First-principles data

Calculations on PdPtTe3 (space group R-3m) with r2SCAN+rVV10 yield a shear modulus of 34 GPa and a Young's modulus of 87 GPa. With r2SCAN+rVV10, we obtain for triclinic Zr3Y4O12 (space group #2) an average volume per atom of 13 A^3/atom. With DFT (r2SCAN), we obtain for FeCo4Ni7 (space group P4/mmm) a formation energy per atom of 0.0 eV atom⁻¹. Calculations on monoclinic Zn7Cd8TcSi16P32 (space group #5) with DFT (r2SCAN) yield a shear modulus of 49 GPa and a Young's modulus of 123 GPa.